Simulation summary

CeCoAl [C2/m, No. 12] | r²SCAN (remark: metallic, and in good metals electrons carry most of the heat) | bulk modulus divided by modulus of rigidity 1.86 | longitudinal wave velocity 4.70 km s⁻¹ | transverse sound velocity 2.63 km s⁻¹ | average elastic wave velocity vm 2.93 km s⁻¹ | Debye temperature 330 K | minimum lattice thermal conductivity κ_min 0.79 W/(m K)
Gd3BS6 [Cmc2_1, No. 36] | r²SCAN | volume per atom 22.1 Å³ per atom
Ra2CePdO6 [Fm-3m, No. 225] | r²SCAN | occupation n_2p per O atom 4.9 | DOS-weighted average of E − E_VBM over occupied O 2p states -1.88 eV
Tl2PbFeBr6 [P-1, No. 2] | r²SCAN+U+rVV10 shifted to the HSE06 gap | principal refractive index at 589 nm (28° from b) 2.22 | principal index of refraction at λ = 589 nm with vibration direction 9° from c 2.24 | index of refraction at 51° to the a-axis for a wavelength of 589 nm 2.28
C12H9Cl4NO2 [P-1] | r²SCAN+rVV10 | splitting of the top two valence bands 0.12 eV
Pd4Pt7Cu [P-3m1, No. 164] | r²SCAN | average Bader volume of Pd 14.1 Å^3 | average Bader volume of Pt 15.9 Å^3 | average Bader volume of Cu 10.8 Å^3
Ti2CBi [Pmmn, No. 59] | r²SCAN+rVV10 | CIELAB lightness L* 75 | colour parameter a* -2 | CIELAB b* 0.00 | chroma C* 2
K2SeCl4 [I4/mmm, No. 139] | r²SCAN+rVV10 | electron density-of-states effective mass 3.3 m_0 | CB effective density of states at room temperature 1.5e+20 cm⁻³ | energy difference between the first and second conduction bands 0.67 eV | hole effective mass 8.6 m_0 | density-of-states mass md* for holes 15 m_0 | Nv at room temperature 1.4e+21 cm⁻³
Ti4Mn3Al [P4/mmm, No. 123] | r²SCAN | magnetic moment 0.20 μB per atom
VPd5Pt5 [P1, No. 1] | r²SCAN | site-resolved magnetic moment (V) -1.21 Bohr magnetons
Y6IrS5 [C2/m, No. 12] | r²SCAN | wavelength of the reflectance dip 510 nm | reflectance at the local minimum of the reflection spectrum 23 %
YScRhIr [F-43m, No. 216] | r²SCAN | ħω_p (intraband, unscreened) 3.96 eV | lowest plasmon energy 12.39 eV | −ε1/ε2 at 633 nm 0.80 | solar absorptance at zero transmittance 38 % | light transmittance τv of a 10 nm layer 46 % | average interband contribution to Im(ε) in the 800–2500 nm range 52